Calculations on IrCo2Ni in R-3m (in the unit cell of FeCo2Ni) with PBE yield a mean NN distance of 2.454 Å and a mean bond length between the Ir site and its 12 nearest neighbours of 2.539 Å.
With PBEsol, we obtain for In2ScAlN4 in Pm (+3% biaxial strain in the (100) plane, other dimensions held) a mean NN distance of 2.034 Å, a shortest bond length from Al to its first coordination sphere of 1.928 Å and a maximum first-shell bond length around aluminum of 2.050 Å.
With LDA, we obtain for Ag4Rh2HgSi in R3m (in the unit cell of Li4Rh2HgSi) a mean NN distance of 2.463 Å and a mean first-shell distance at the Ag site of 2.701 Å.
With PBEsol, we obtain for Co3Cu3Sn2 in Pmm2 (-2.25% uniaxial strain along [010], other dimensions held) a mean NN distance of 2.535 Å, a shortest bond length from Co to its first coordination sphere of 2.510 Å and a maximum first-shell bond length around cobalt of 2.771 Å.
With PBEsol, we obtain for PbZrO3 in P4mm (+2% equibiaxial strain in (001), other strain components zero) a mean NN distance of 2.152 Å, a shortest bond length from Zr to its first coordination sphere of 1.980 Å and a maximum first-shell bond length around zirconium of 2.274 Å.
Calculations on Er3TlC in Pm-3m (in the unit cell of Sc3TlC) with PBEsol yield a mean NN distance of 2.438 Å and a mean bond length between the Er site and its 2 nearest neighbours of 2.251 Å.
With PBEsol, we obtain for Rb8SnGeS8 in F-43m (+1.5% strain along [001], no Poisson relaxation) a mean NN distance of 2.757 Å, a shortest bond length from Sn to its first coordination sphere of 2.408 Å and a maximum first-shell bond length around tin of 2.408 Å.
With PBEsol, we obtain for Sc3Si6N11 in P4bm (on the lattice of Y3Si6N11) a mean NN distance of 1.796 Å and a mean first-shell distance at the Sc site of 2.368 Å.
Calculations on Sn5Ge7Si4 in P3m1 (+3% shear strain between [1-100] and [11-20]) with PBEsol yield a mean NN distance of 2.492 Å, a shortest bond length from Si to its first coordination sphere of 2.406 Å and a maximum first-shell bond length around silicon of 2.612 Å.
Calculations on a free-standing 2D crystal of Cr3S4 (in the unit cell of Cr3Se4) with PBEsol yield a mean NN distance of 2.401 Å, a vertical height h between the lowest and highest atoms of 8.052 Å and a mean first-shell distance at the S site of 2.475 Å.
Calculations on Pt7PdGeSi7 in Pm (+3% equibiaxial strain in (001), other strain components zero) with PBEsol yield a mean NN distance of 2.443 Å, a shortest bond length from Si to its first coordination sphere of 2.418 Å and a maximum first-shell bond length around silicon of 3.014 Å.
Calculations on Pd3Mg in I4/mmm (in the unit cell of Pd3Tl) with r2SCAN yield a mean NN distance of 2.824 Å and a mean bond length between the Mg site and its 12 nearest neighbours of 2.862 Å.
With PBEsol, we obtain for HfSi3O8 in C2/m (shear strain of +2.25% between the [010] and [100] directions) a mean NN distance of 1.806 Å, a shortest bond length from O to its first coordination sphere of 1.750 Å and a maximum first-shell bond length around oxygen of 1.914 Å.
Calculations on 1T-SnSe2 in P-3m1 (+1.8% shear strain between [1-100] and [0001]) with r²SCAN+D3(BJ) yield a mean NN distance of 2.710 Å, a shortest bond length from Sn to its first coordination sphere of 2.710 Å and a maximum first-shell bond length around tin of 2.717 Å.
With PBEsol, we obtain for a sheet of MoCl3 (+1.2% biaxial strain in its plane) a mean NN distance of 2.385 Å, a vertical height h between the lowest and highest atoms of 3.372 Å, a shortest bond length from Mo to its first coordination sphere of 2.355 Å and a maximum first-shell bond length around molybdenum of 2.577 Å.
With PBEsol, we obtain for La3TaO7 in C2221 (in the unit cell of Y3TaO7) a mean NN distance of 2.090 Å and a mean first-shell distance at the La site of 2.359 Å.
Calculations on a free-standing 2D crystal of ordered InTe0.5Se0.5 (both in-plane lattice constants changed by -1%) with PBE yield a mean NN distance of 2.770 Å, a vertical height h between the lowest and highest atoms of 5.521 Å, a shortest bond length from Te to its first coordination sphere of 2.840 Å and a maximum first-shell bond length around tellurium of 2.840 Å.
Calculations on Ta3WC2N2 in Cm (+2.4% equibiaxial strain in (100), other strain components zero) with PBE yield a mean NN distance of 2.249 Å, a shortest bond length from C to its first coordination sphere of 2.228 Å and a maximum first-shell bond length around carbon of 2.299 Å.
Calculations on NbTi3Si2Ge2 in Pm (+3% equibiaxial strain in (001), other strain components zero) with PBE yield a mean NN distance of 2.636 Å, a shortest bond length from Ge to its first coordination sphere of 2.680 Å and a maximum first-shell bond length around germanium of 3.046 Å.
Calculations on Zn5S2Se2Te in I-4m2 (+3% strain along [001], no Poisson relaxation) with PBEsol yield a mean NN distance of 2.435 Å, a shortest bond length from Se to its first coordination sphere of 2.464 Å and a maximum first-shell bond length around selenium of 2.465 Å.
With r2SCAN, we obtain for CdP2 in I4122 (+4.5% shear strain between [110] and [001]) a mean NN distance of 2.334 Å, a shortest bond length from Cd to its first coordination sphere of 2.583 Å and a maximum first-shell bond length around cadmium of 2.689 Å.
Calculations on Al6P3As2Sb in C2 (shear strain of +1.2% between the [010] and [001] directions) with PBEsol yield a mean NN distance of 2.418 Å, a shortest bond length from P to its first coordination sphere of 2.382 Å and a maximum first-shell bond length around phosphorus of 2.417 Å.
With PBE+D3(BJ), we obtain for SnNCl in P3m1 (-3% strain along [1-100], no Poisson relaxation) a mean NN distance of 2.258 Å, a shortest bond length from Cl to its first coordination sphere of 2.656 Å and a maximum first-shell bond length around chlorine of 2.801 Å.
With r2SCAN, we obtain for a free-standing 2D crystal of SnSSe (uniaxial Δa/a0 = +1.2%, with a the shortest lattice vector) a mean NN distance of 2.623 Å, a vertical height h between the lowest and highest atoms of 3.025 Å, a shortest bond length from S to its first coordination sphere of 2.592 Å, a maximum first-shell bond length around sulfur of 2.616 Å and an in-plane transverse strain of -0.312 %.
Calculations on Nb4BPSe2 in P-3m1 (in the unit cell of Nb4BPS2) with PBE yield a mean NN distance of 2.417 Å and a mean bond length between the Se site and its 6 nearest neighbours of 2.628 Å.
Calculations on Mo3Cr3Si2 in R32 (+3% strain along [0001], no Poisson relaxation) with PBEsol yield a mean NN distance of 2.427 Å, a shortest bond length from Cr to its first coordination sphere of 2.366 Å and a maximum first-shell bond length around chromium of 2.940 Å.
Calculations on PbS2O5 in P21/c (+3% biaxial strain in the (001) plane, other dimensions held) with PBEsol yield a mean NN distance of 1.651 Å, a shortest bond length from Pb to its first coordination sphere of 2.478 Å and a maximum first-shell bond length around lead of 3.306 Å.
Calculations on ordered Ta0.5Nb0.5N in P-6m2 (+2% strain along [0001], no Poisson relaxation) with PBE yield a mean NN distance of 2.252 Å, a shortest bond length from N to its first coordination sphere of 2.250 Å and a maximum first-shell bond length around nitrogen of 2.256 Å.
With r²SCAN+D3(BJ), we obtain for H4SnN2F2 in C2/m (shear strain of +1.5% between the [001] and [010] directions) a mean NN distance of 1.310 Å, a shortest bond length from Sn to its first coordination sphere of 2.021 Å and a maximum first-shell bond length around tin of 2.151 Å.
With r2SCAN, we obtain for B1 AlN (+1.6% equibiaxial strain in (111), other strain components zero) a mean NN distance of 2.038 Å, a shortest bond length from Al to its first coordination sphere of 2.038 Å and a maximum first-shell bond length around aluminum of 2.038 Å.
With PBE, we obtain for TiMo2Si2C5 in R3m (+4.5% strain along [1-100], no Poisson relaxation) a mean NN distance of 1.967 Å, a shortest bond length from Ti to its first coordination sphere of 2.006 Å and a maximum first-shell bond length around titanium of 2.145 Å.
Calculations on Mg2CdCaSe4 in Cm (+3% equibiaxial strain in (001), other strain components zero) with r2SCAN yield a mean NN distance of 2.660 Å, a shortest bond length from Mg to its first coordination sphere of 2.603 Å and a maximum first-shell bond length around magnesium of 2.707 Å.